[LDA] GaSbSeTe2 [C2/m]: density of states within about 0.2 eV of the Fermi energy = 0.097 states/eV per atom
[r2SCAN+SOC] Mo5PtAl2 [P-4m2], on the lattice of Mo5CuAl2: density of states within about 0.2 eV of the Fermi energy = 0.692 states/eV per atom
[PBEsol+SOC] YScInGa [F-43m]: density of states within about 0.2 eV of the Fermi energy = 0.556 states/eV per atom
[LDA+U] lanthanum dicarbide (LaC2) [I4/mmm], constrained to the EuC2 lattice: density of states within about 0.2 eV of the Fermi energy = 0.307 states/eV per atom, ⟨vF⟩ = 7.791 10⁵ m/s